Sc₃CuAl₃Ge₂ (space group P6̄2m, hexagonal) was studied in PBEsol with the coupling to phonons, where its Sommerfeld constant γ equals 13.40 mJ/(mol K²).
Within PBEsol with the coupling to phonons, Zr₆TcTe₂ (space group P6̄2m, hexagonal) is found to have a Sommerfeld constant γ of 40.73 mJ/(mol K²).
NaLi₄ (space group I4/mmm, tetragonal) was studied in PBEsol with the coupling to phonons, where its Sommerfeld constant γ equals 7.15 mJ/(mol K²).
Within PBEsol with the coupling to phonons, Y₂In₅Ge (space group Pmmm, orthorhombic) is found to have a Sommerfeld constant γ of 9.62 mJ/(mol K²).
Within PBEsol with the coupling to phonons, Cu₂TeSe (space group P4mm, tetragonal) is found to have a Sommerfeld constant γ of 8.33 mJ/(mol K²).
Within PBEsol with the coupling to phonons, MgZnGa₆ (space group Fm3̄m, cubic) is found to have a Sommerfeld constant γ of 11.38 mJ/(mol K²).
MgCdGa (space group F4̄3m, cubic) was studied in PBEsol with the coupling to phonons, where its Sommerfeld constant γ equals 3.30 mJ/(mol K²).
ScNi2In (space group Fm-3m) was studied in PBEsol with the coupling to phonons, where its Sommerfeld constant γ equals 7.44 mJ/(mol K²).
La4N3 (space group Pm-3m) was studied in PBEsol with the coupling to phonons, where its Sommerfeld constant γ equals 10.18 mJ/(mol K²).
LiCu₃Be₂ (space group P4/mmm, tetragonal) was studied in PBEsol with the coupling to phonons, where its Sommerfeld constant γ equals 4.44 mJ/(mol K²).
ZrBeB (space group P6₃/mmc, hexagonal) was studied in PBEsol with the coupling to phonons, where its Sommerfeld constant γ equals 3.91 mJ/(mol K²).
Sr₆GaGe (space group P6̄, hexagonal) was studied in PBEsol with the coupling to phonons, where its Sommerfeld constant γ equals 11.70 mJ/(mol K²).
Within PBEsol with the coupling to phonons, InPb₂Sn₂ (space group I4/mmm, tetragonal) is found to have a Sommerfeld constant γ of 14.39 mJ/(mol K²).
Within PBEsol with the coupling to phonons, Ba2Rh3PdH (space group R3m) is found to have a Sommerfeld constant γ of 12.01 mJ/(mol K²).
A15 Nb₃Pb (space group Pm3̄n, cubic) was studied in PBEsol with the coupling to phonons, where its Sommerfeld constant γ equals 74.77 mJ/(mol K²).
Within PBEsol with the coupling to phonons, La₂Th (space group P3̄m1, trigonal) is found to have a Sommerfeld constant γ of 35.18 mJ/(mol K²).
Within PBEsol with the coupling to phonons, CaBiTe₂ (space group P4/mmm, tetragonal) is found to have a Sommerfeld constant γ of 6.24 mJ/(mol K²).
Within PBEsol with the coupling to phonons, BaPdSi (space group P2₁3, cubic) is found to have a Sommerfeld constant γ of 1.91 mJ/(mol K²).
Within PBEsol with the coupling to phonons, Li₂HgIn (space group Fm3̄m, cubic) is found to have a Sommerfeld constant γ of 4.52 mJ/(mol K²).
Within PBEsol with the coupling to phonons, Zr6AuBi (space group Pm-3) is found to have a Sommerfeld constant γ of 16.94 mJ/(mol K²).
Within PBEsol with the coupling to phonons, TiNb₄MoSn₂ (space group P4̄m2, tetragonal) is found to have a Sommerfeld constant γ of 70.92 mJ/(mol K²).
Within PBEsol with the coupling to phonons, PdPt₄PbGe (space group P4/mmm, tetragonal) is found to have a Sommerfeld constant γ of 2.69 mJ/(mol K²).
Within PBEsol with the coupling to phonons, Li2Zr2P3 (space group R-3m) is found to have a Sommerfeld constant γ of 5.54 mJ/(mol K²).
ScTiN₂ (space group R3̄m, rhombohedral) was studied in PBEsol with the coupling to phonons, where its Sommerfeld constant γ equals 4.28 mJ/(mol K²).
Nb₄W (space group Fmmm, orthorhombic) was studied in PBEsol with the coupling to phonons, where its Sommerfeld constant γ equals 24.77 mJ/(mol K²).
SrGaGe (space group P3m1, trigonal) was studied in PBEsol with the coupling to phonons, where its Sommerfeld constant γ equals 7.19 mJ/(mol K²).
Au₂TlPb₃ (space group P4̄m2, tetragonal) was studied in PBEsol with the coupling to phonons, where its Sommerfeld constant γ equals 12.75 mJ/(mol K²).
Within PBEsol with the coupling to phonons, SrCd₃Ge (space group I4mm, tetragonal) is found to have a Sommerfeld constant γ of 3.98 mJ/(mol K²).
Y2NbRu3 (space group P4/mmm) was studied in PBEsol with the coupling to phonons, where its Sommerfeld constant γ equals 5.12 mJ/(mol K²).
Pd₂HgPb₂Bi (space group Fmm2, orthorhombic) was studied in PBEsol with the coupling to phonons, where its Sommerfeld constant γ equals 7.69 mJ/(mol K²).
Within PBEsol with the coupling to phonons, ThRhSi₃ (space group I4mm, tetragonal) is found to have a Sommerfeld constant γ of 5.62 mJ/(mol K²).
Within PBEsol with the coupling to phonons, TaTc₃C (space group Pm3̄m, cubic) is found to have a Sommerfeld constant γ of 12.92 mJ/(mol K²).